compound, space group, system, method, remark, result
diffusion of the pair of substitutional Cl and a vacancy on Rh sites along the Σ5 (310)[001] symmetric tilt grain boundary in CsCl-type RhAl, -, -, DFT (PBEsol), not checked against measurements, energy change on moving the defect from bulk RhAl to the boundary (negative if energetically favourable) -2.11 eV
reaction Ta(NH3)Cp(CO)3* → Ta(NH3)Cp(CO)2* + CO* on N-terminated ε-TaN(10-11), -, -, harmonic transition-state theory on r²SCAN+rVV10//rev-vdW-DF2, "the same calculation in rev-vdW-DF2 missed its lab check on barriers; the barrier may be too low, as DFT didn't follow the whole path", log10 of the rate constant of the forward reaction in s⁻¹ at 200 °C 7.1; log10 of the rate constant of the forward reaction in s⁻¹ at 300 °C 8.1; log10 of the rate constant of the forward reaction in s⁻¹ at 400 °C 8.7
tetragonal BaTiO3, P4mm, "Na on Ti's site, with the pure elements as reservoirs", hybrid DFT (HSE06), the perfect host is probably unstable at 0 K; a hybrid suits this metal reservoir poorly; not checked against measurements, formation energy at the VBM for charge state +1 9.16 eV
interstitial O near the interface of amorphous HfO2 on amorphous Al2O3, -, "0.9 Å into the amorphous HfO2 from interface 1, bonded to 1 Hf + 1 O at charge +2, bonded to 2 Al + 1 Hf at charge -2", hybrid DFT (HSE06), one site in one model; includes a wider rearrangement of the stack; not converged with the cell's size; this method missed its lab check; includes rebonding, "unrelaxed trap level (+2 → +1, initial-state geometry) above the valence band top of amorphous HfO2 3.25 eV; energy gained by relaxing the defect in charge state +1 from the geometry of charge state +2 2.23 eV; offset ΔQ of the potential energy minima in the configuration coordinate diagram, +2/+1 12.3 amu^½ Å"
vertically stacked bilayer of PtSSe over PtSe2 (PtSSe ordered Se-Pt-S from below) in AbC BcA stacking, -, "sites lettered from the bottom, anions in capitals, strained to a common lattice", rev-vdW-DF2, not checked against measurements; sensitive to the choice of valence shells, stacking energy relative to AbC AbC 33.87 meV per unit cell; perpendicular distance between facing atomic planes of neighbouring layers 3.082 Å
"rhodium (111) surface, bare before adsorption, with 1.3 × 10¹⁴ F atoms/cm² adsorbed", -, 0.75 nm² cell, r²SCAN+rVV10, from a provisional projection; its electronic state is in doubt; r2SCAN+rVV10's magnetism here may be an artefact, "average ICOHP(F–Rh) (added F at fcc site, bound to 3 Rh) -1.31 eV; average F-Rh bond order (ICOBI) for added F at an fcc hollow site bonded to 3 Rh 0.16"
wurtzite BeO, P63mc, interstitial Cr, r²SCAN with HSE06 band edges, a lower state may be missing; less sure for a partly filled d or f shell; an unsure finite-size correction; a charge may not be stable; the host's gap may be too narrow, triple acceptor level (2-/3-) above E_v 9.12 eV; triple acceptor level (2-/3-) below E_c 0.44 eV; transition level (3-/4-) above E_v 9.25 eV; transition level (3-/4-) below E_c 0.32 eV
the reaction AlCpCl2* → AlCl2* + (Cp)* on Al-terminated D023-ZrAl3(110), -, -, optB88-vdW//rev-vdW-DF2, this method puts whole depositions too far uphill, "reaction energy relative to isolated adsorbed species, without coadsorbate interactions 0.15 eV"
reaction Si2H6* → 2 SiH3* on Si-terminated CoSi2(111) precovered with 2.7 (Cp) per nm², -, 1.49 nm² cell, RPBE//rev-vdW-DF2, "the barrier may be far too high, as the path may not begin at the reactant's lowest pose; the layer rearranges into a higher form than its reference, and a lower one may exist; the search may have missed a lower arrangement of the layer", "reverse activation energy relative to the separately adsorbed products 2.26 eV; E_a,app (from the gas-phase reactant) 1.98 eV"
hydroxyl-covered monoclinic HfO2(-111) with OH densities of 2.3 nm⁻² (terminal) and 2.3 nm⁻² (bridging), -, "surface O atom (bonded to H and Hf; 0.4 Å above the adsorbate-free surface's top heavy atom) beside intact adsorbed Ti(OMe)4, coverage 0.76 per nm²", r²SCAN on r²SCAN+rVV10 geometries, a bond of the surface opens, "Bader charge on O in the ground state -1.30 e; Bader atomic charge q(O) in the core-hole final state, hole charge counted -0.80 e"
rhombohedral perovskite LaAlO3, -, silicon in an interstitial position (Si_i), r²SCAN with HSE06 band edges, r2SCAN misplaces the host's 4f levels; a lower state may be missing; an unsure finite-size correction; a charge may not be stable; the host's gap may be too narrow, transition level (4+/3+) above E_v 3.11 eV; transition level (4+/3+) below E_c 2.21 eV
TaAl3, "I4/mmm, no. 139", "D022 structure, in biaxial tension in (100), equal strains in the plane, free along its normal", RPBE, not checked against measurements; in r2SCAN an instability sets in before the peak, ideal biaxial strength (first maximum of the true stress) 13.9 GPa; biaxial engineering strain ε_peak corresponding to the peak stress 10 %
amorphous Ga-Zn-O with Ga:Zn = 1:5, -, "O atom (bonded to 4 Zn; 3.09 Å from the defect) at interstitial H (charge -1; as H on metal; nearest metals Zn at 1.6 Å, Zn at 1.6 Å, Zn at 2.8 Å, Zn at 2.9 Å and Zn at 3.2 Å)", LAK on r²SCAN geometries, such values missed their lab check; a learned potential made the glass; usually not the lowest form at this charge; includes a lasting rearrangement of the glass, ¹⁷O quadrupole coupling constant (C_Q) -1.70 MHz
the reaction AlCl3* → AlCl2* + Cl* on Al-terminated θ-CuAl2(001) precovered with 1.1 iPr-amd per nm², -, "1.83 nm² cell, iPr-amd: N,N'-diisopropylacetamidinate", r²SCAN+rVV10//rev-vdW-DF2, the same calculation in rev-vdW-DF2 missed its lab check on clean surfaces' barriers; the clean surface's cell may differ in width, "change in transition-state energy from the clean surface, with both energies relative to the gas -0.20 eV"
densified non-crystalline SiO2, -, "one NO molecule, at one cell's bottleneck, in a ring of 10 Si and 10 O atoms, centred 2.04 Å from the nearest atom of the undisturbed glass, closest contact N to O 2.23 Å, at the transition state", r²SCAN+rVV10, the glass is a bond-switching model; the search can miss sites where the gas takes an electron or reacts, "ω_harm of the guest (highest mode, fixed host) 1920 cm⁻¹; harmonic vibrational frequency of the guest's 2nd highest mode with the glass atoms frozen 340 cm⁻¹; 3rd highest harmonic frequency from the guest-only partial Hessian 330 cm⁻¹; 4th highest harmonic eigenfrequency of the guest with the glass immobilised 210 cm⁻¹; 5th highest harmonic eigenfrequency of the guest with the glass immobilised 130 cm⁻¹"
Ni(111) with a terrace Br coverage of 1.2 nm⁻², -, "etch step *NiBr + *Br → NiBr2(g) (the Ni is an adatom, and takes Br from the terrace), 0.83 nm² cell", r²SCAN+rVV10, not checked against measurements; the open-shell product is less sure, reaction energy including product desorption 3.39 eV; energy of the desorbed gaseous product relative to its adsorbed state 3.49 eV
amorphous HfO2 on monolayer MoS2, -, O atom (bonded to 3 Hf at 1.97 to 2.20 Å; 2.1 Å from the defect's centre; 3.3 Å into the amorphous HfO2 from the interface) at an O vacancy (charge 0; 4.2 Å into the amorphous HfO2 from the interface) in a stack, r²SCAN ΔSCF on HSE06+D3(BJ) geometries, atoms' shifts narrowly missed their lab check; one small model of the interface, O 1s binding energy shift with respect to the same atom without the defect 0.38 eV
rock salt AlN with Li on 12.5% of the cation sites and V on 12.5% of the cation sites, -, "stress-free, one quasi-random Al36Li6V6N48 cell", r²SCAN+rVV10, "this method missed its lab check; a structure wasn't relaxed in its final electronic state; a structure has almost no gap, so the k-mesh may be too coarse; sensitive to the k-mesh or electronic state", energy relative to the wurtzite phase 41.2 meV per formula unit
C54 TiSi2(001)/3C-SiC(111) (Si-terminated) coincidence interface with Ru at a substitutional Ti site, -, "one solute atom per 0.59 nm², matched at 3:7 surface cells, rotated by 10.7°, SiC strained by 1.6% and 1%, with a the shortest axis and c the longest", DFT (PBEsol), "not checked against measurements; an idealized interface, with no sites tried inside the SiC", energy of the solute at its most stable segregation site minus that on a substitutional site in bulk TiSi2 -0.75 eV
TiAl, "P4/mmm, no. 123", "migration of the helium interstitial, at the highest saddle for diffusion in three dimensions, He next to 1 Ti and 2 Al", DFT (r2SCAN), "run without spin, though r2SCAN would give the crystal moments", "ħω of He (softer of two modes perpendicular to the path, fixed host) 61 meV; higher vibrational energy ħω of He perpendicular to the migration path (host atoms fixed) 114 meV"
clean Cu(111) surface, -, "C atom (in C4CoO4; bonded to O and Co; one of 2 alike) of reacted Co2(CO)8 (split into 2 × C4CoO4 (on Cu)), coverage 1.14 per nm²", RPBE ΔSCF on r²SCAN+rVV10 geometries, "its lab check passed, but had no case like this; other products may be lower", "binding energy of the C 1s photoemission line (zero at the Fermi level, calibrated using one measured line) 286.50 eV"
NO on ruthenium(0001) with a Me-amd precoverage of 3.1 per nm², -, "1.59 nm² cell, Me-amd: N,N'-dimethylacetamidinate", r²SCAN+rVV10//rev-vdW-DF2, "the same calculation in rev-vdW-DF2 missed its lab check on clean surfaces; the layer rearranges into a higher form than its reference, and a lower one may exist; the clean surface's cell may differ in width", adsorption energy relative to that on the clean surface (positive = destabilized) -0.34 eV
amorphous InGaZnO4, -, "Zn atom (neighbours O at 1.95, 1.96, 2.04 and 2.10 Å; nearest metal Zn at 2.89 Å; 2.23 Å from the defect) at an O vacancy (charge +2; the missing O was bonded to 1 In, 1 Ga and 2 Zn; nearest metals Zn at 2.2 Å, Zn at 2.4 Å, Ga at 2.5 Å, In at 2.6 Å and Ga at 3.5 Å)", HSE06 on r²SCAN geometries, such values missed their lab check; a learned potential made the glass, ⁶⁷Zn quadrupolar coupling constant C_Q 29.7 MHz; quadrupolar asymmetry parameter η_Q 0.83
otherwise clean (10-10)-oriented GaN surface, -, "reaction NH3(g) + CH3* → NH2* + CH4(g) (exchange with a surface group; the molecule's H atom bonds to the surface group's C atom, and the rest of the molecule stays on the surface) at a surface Ga atom, a neighbouring N bears H, 1.32 nm² cell", r²SCAN+rVV10, the saddle covers only a later part of the step, "ZPE(TS) − ZPE(adsorbed state) -0.15 eV; zero-point vibrational energy (ZPVE) correction to the TS energy, relative to the separated reactants -0.02 eV"